Simulation summary

Compound & Case & Method & Remark & Bond length d(Ru-O) [Å] & d_min(Ru–Ru) [Å] & Longest Ru–Ru bond [Å] & Ru(surface)-C(adsorbate) bond distance [Å] & Ru(surface)-Cr(adsorbate) bond distance [Å] \\
\hline
Ru(0001)-(2×2) with 0.25 ML of O in hcp sites & surface Ru atom (bonded to O and 9 Ru, and to 2 C and Cr of the adsorbate; 0.9 Å below the adsorbate-free surface's top heavy atom) beside reacted Cr(CO)6 (split into C5CrO5 (on Ru) and CO (on Ru)), adsorbate coverage of 0.99 per nm² & r2SCAN+rVV10 & other products may be lower & 2.05 & 2.63 & 2.83 & 2.25 & 2.69 \\